Computed values

| formula | space group | functional | compression modulus [GPa] |
|---|---|---|---|
| trigonal NbTeSe | P-3m1 | r2SCAN+rVV10 | 39 |
| trigonal Ni$_{2}$In$_{2}$Sn | P3m1 | r2SCAN meta-GGA | 109 |